| formula | space group | system | functional | remark | result |
|---|---|---|---|---|---|
| HfZrNi2Si4 | P4mm | at 4 GPa | BEEF-vdW | - | density of states within about 0.2 eV of the Fermi energy 0.593 states/eV per atom |
| C12O12Ru4S4 | I-43m | at 4.5 GPa | HSE | - | effective mass of electrons 2.15 m_0 |
| CaLaPd2As2 | P-3m1 | -0.75% biaxial strain in the (0001) plane | r²SCAN | - | computed band gap 0.00 eV |
| InGaAl8As4P6 | Pm | +1.5% biaxial strain in the (001) plane, other dimensions held | TASK | - | computed band gap 2.41 eV |
| Li2SrSe2 | P-3m1 | - | HSE03 | - | computed Eg (direct) 4.024 eV; mh* (harmonic average over directions) 0.522 m_0 |
| WGeO4 | P-42_1m | - | MACE-MPA-0 (machine-learned potential) | - | bulk elastic modulus 181 GPa |
| ScBiSe3 | P21/m | - | HSE12 | - | computed band gap 1.75 eV |
| Y2Mn3NiSi4 | P-4m2 | - | r²SCAN | - | density of states within about 0.2 eV of the Fermi energy 0.435 states/eV per atom; maximum spin magnetic moment on a single atom 3.339 μB |
| Cu2B2SSe3 | C2 | C2 order with 42% unlike pairs | GGA-PBEsol | doubtful: it relaxed to a cell whose proportions differ from the given one's by over 8% | effective mass of electrons 0.42 m_0 |
| Sn3Ge12Si | R3m | - | GGA-PBEsol | - | formation energy per atom 0.05 eV atom⁻¹ |
| Ti2CuAl4 | R-3m | - | SevenNet-0 (machine-learned potential) | doubtful: it relaxed to a cell whose proportions differ from the given one's by over 8% | elastic constant C11 145.4 GPa; elastic constant C12 95.85 GPa; elastic constant C13 74.97 GPa; elastic constant C33 199.3 GPa; elastic constant C44 17.36 GPa |
| SrZrSeO6 | P312 | - | RPA@r²SCAN | - | formation energy per atom -2.27 eV atom⁻¹ |